Simulation summary

formula, symmetry, system, functional, result
Re, No. 194, "freestanding [0001]-oriented nanowire, 1 nm in diameter,, 24 atoms per period", r2SCAN, share of the bulk's bonds lost in the ideal cut (bonds of up to 3.29 Å) 25 %; share of undercoordinated atoms in the ideal cut 75 %
titanium silicide TiSi2, No. 63, "freestanding [001]-oriented nanowire, 0.78 nm in diameter,, Ti4Si8 per period, 12 atoms in total", r2SCAN, share of the bulk's bonds lost in the ideal cut (bonds of up to 3.1 Å) 31 %; share of undercoordinated atoms in the ideal cut 92 %
Au-Al compound AuAl2, No. 225, "freestanding [110]-oriented nanowire, 0.77 nm in diameter,, Al7Au4 per period, 11 atoms in total", r2SCAN, share of the bulk's bonds lost in the ideal cut (bonds of up to 3.12 Å) 33 %; share of undercoordinated atoms in the ideal cut 91 %